First-principles data

ZnInGaO4 (space group R3m), interstitial Al, ordered model, charge +3, no free-carrier scattering, 1e20 defects/cm³, averaged over directions
functional: r2SCAN + T-matrix and Boltzmann transport
remark: this method missed its lab check on dopants that give free carriers; the defect's scattering is probably a little low; the real, disordered material conducts heat much less well; probably a little high, from the phonon mesh
suppression of the phonon thermal conductivity at 300 K: 38 %
increase in thermal resistivity at 300 K: 25 m K/kW

interstitial C near the interface between nitrided SiO2 and the polar faces of 4H-SiC, 0.6 Å into the amorphous SiO2 from interface 2, the C face, (000-1), of 4H-SiC against nitrided SiO2, bonded to 1 C + 1 O at charge +2, bonded to 1 C + 1 O + 1 Si at charge -2
functional: TASK
remark: one site in one model; includes a wider rearrangement of the stack; the same calculation in HSE06 missed its lab check
ε(+2/0) − E_VBM, 4H-SiC: 0.10 eV

α-cristobalite SiO2(101) with 4.9 single silanols per nm², reaction O-SiHCl2* + H2O2 → O-SiHCl(OOH)* + HCl (co-reactant's ligand exchange; following O-H* + SiHCl3 → O-SiHCl2* + HCl; the grafted Si is bonded to one O of the surface), 1.63 nm² cell
functional: HSE06-D3(BJ)//r2SCAN+rVV10 with a ωB97M-V cluster correction
remark: not checked against measurements
energy of adsorption of the unreacted species (exothermic taken as negative): -0.60 eV
E(separated products) − E(separated reactants): -0.14 eV
E(adsorbed products before desorption) − E(separated reactants): -0.45 eV
desorption energy E_des of the gaseous product: 0.31 eV

dimerized Ge(100)-(2×1) slab with one Ge–OH and one Ge–H bond per dimer (all Ge–OH on the same side of the row), band of the antisymmetric C-H stretch of CH3 bonded to Si (6 modes per cell) at the reacting site after the step O-H* + SiMe3(NMe2) → O-SiMe3* + HNMe2, computational cell 1.3 nm² in area
functional: r2SCAN+rVV10
remark: not checked against measurements; the product may have lower forms
out-of-plane IR intensity per cell: 21 km/mol

wurtzite AlN (space group P63mc), C on N's site next to Ti on Al's site, charge -1, Cs symmetry, atom: the defect's C, with 3 Al and 1 Ti as neighbours
functional: r2SCAN
largest principal self-force constant with all other atoms frozen: 26.3 eV/Å²
on-site force constant along the intermediate principal axis (all other atoms fixed): 25.1 eV/Å²
lowest eigenvalue of the single-atom Hessian (all other atoms frozen): 21.5 eV/Å²

(Mg, Si) co-doped layered hexagonal AlN with 8.33% Mg and 8.33% Si on the cation sites, layers held flat, pinned to the wurtzite polymorph's (0001) surface mesh, biaxial in-plane strain of +2%, cation disorder from a single Al40Mg4Si4N48 SQS
functional: LDA
remark: not checked against measurements
a lattice parameter: 3.156 Å
unit-cell edge c: 4.258 Å

gaseous SbH2(OSiMe3)⁻, doublet, anion of: dihydrido(trimethylsiloxo)antimony
functional: ωB97X-D3(BJ)
distance from the Sb centre to the nearest ligand H atom: 1.712 Å
center-to-ligand d_max(Sb–H): 1.797 Å
Sb–O distance: 2.329 Å
angle between two Sb–H bonds: 86 °
smallest H–Sb–O valence angle: 83 °
largest H–Sb–O bond angle: 140 °

orthorhombic Hf0.5Zr0.5O2 between TiN(111) electrodes with 5.6 more O per nm², Ti atom (bonded to 1 O at 1.92 Å and 4 N at 2.00 to 2.29 Å; bonded to the added N; in the electrode's outer plane that the polarization points away from) at interstitial N (1.4 Å outside the electrode's outer plane that the polarization points away from) in a stack
functional: r2SCAN ΔSCF
remark: atoms' shifts narrowly missed their lab check; one small model of the interface; the oxide has a head-to-head domain wall; includes a wider rearrangement of the stack; atoms move off their sites
XPS binding-energy shift of Ti 2p from the same atom's defect-free value: -0.14 eV

(2×1)-reconstructed Si(100) surface with one H per dimer atom, to which 2.5 HF per nm² are then added, recoil ejection of F from the surface, momentum imparted along the outward normal to the topmost atom, F, held to the surface by 1 F-Si bond, 1.18 nm² surface cell at 0 K
functional: r2SCAN molecular dynamics
remark: not checked against measurements
estimated final outward KE of escaped F3Si following a recoil of 6.29 eV: 0.73 eV
est. post-escape outward K.E. of F (recoil energy 9.603 eV): 0.83 eV

A-type La2O3, Al_La-Al_La complex, charge +1, spin 1/2, about C1 symmetry, nucleus: La with 7 O at 2.35 to 2.81 Å, 2.81 Å from the atom with the most spin, mean of 2 alike
functional: r2SCAN on HSE06 geometries
spin density integrated over the atom's Voronoi cell: -0.005 electrons

amorphous InGaO_x (In/Ga = 2/1), O atom (bonded to 4 In; 2.62 Å from the defect) at an O vacancy holding one H (charge +1; as H on metal; the missing O was bonded to 4 In; nearest metals In at 2.2 Å, In at 2.2 Å, In at 2.4 Å, In at 2.6 Å and In at 3.6 Å)
functional: r2SCAN
remark: such values missed their lab check; a learned potential made the glass
C_Q(¹⁷O): -1.19 MHz
asymmetry parameter η of the electric field gradient tensor: 0.78

bilayer of α-In2Se3-type Ga2Te3 (fourfold side up) on α-In2Se3-type Ga2Te3 (fourfold side down) sliding from AbBcA BcAaB to AbBcA CaBbC stacking, stacking listed bottom to top, anions in uppercase
functional: r2SCAN+rVV10
remark: not checked against measurements; a layer's own planes slip at some shifts, so it may keep its form only by symmetry
lattice constant (fixed at the monolayer value): 4.093 Å
interlayer binding energy (in AbBcA BcAaB stacking): 18.25 meV/Å²